Q: What does r²SCAN on r²SCAN+rVV10 geometries give for a surface P atom (bonded to 3 In, and to Hf of the adsorbate; 0.3 Å below the adsorbate-free surface's top heavy atom) beside the adsorbed product of the step HfCl4 → HfCl3* + Cl* on bare InP(110) (coverage 0.68 per nm²) (remark: the product may have lower forms)?
A: The atoms-in-molecules (AIM) charge on P in the ground state is -1.12 e and the Bader atomic charge q(P) in the core-hole final state, hole charge counted is -1.04 e.

Q: What does scalar-relativistic r²SCAN give for an isolated pair of neutral O and V atoms (lowest electronic state found, the interaction energy over the bare nuclei's repulsion) (remark: not checked against measurements; r2SCAN's free V atom has a configuration that isn't the lowest in CCSD(T))?
A: The screening function at r = 0.7 Å is 0.0311, the screening function at r = 0.8 Å is 0.0190, the screening function at r = 0.9 Å is 0.0114, the screening function at r = 1 Å is 0.00639, the screening function at r = 1.1 Å is 0.00278 and the screening function at r = 1.2 Å is 0.000131.

Q: What does RPBE//rev-vdW-DF2 give for the reaction CH3C(CH)NCHCHN* → CH3C(C)NCHCHN* + H* on Al/Ni-terminated NiAl(110) (remark: not checked against measurements)?
A: The reaction energy for separately adsorbed reactants and products is 0.53 eV.

Q: What does transition-state theory on rev-vdW-DF2//r²SCAN+rVV10 give for H2O adsorbed on a full inhibitor layer of butylphosphonic acid (bound by BuPO3H2 + OH* → PC4H10O3* + H2O; 4.7 per nm²) on amorphous Ta2O5 with 4.7 OH per nm² (1.27 nm² cell, gas at 10 Pa) (remark: r2SCAN+rVV10 missed its lab check on layers' densities and losses; one patch of a glass that a learned potential made; the reference surface relaxed to a lower form; the slab has a lower form)?
A: The log10 θeq of the intact molecule at 250 °C, neglecting reactions is -6.8.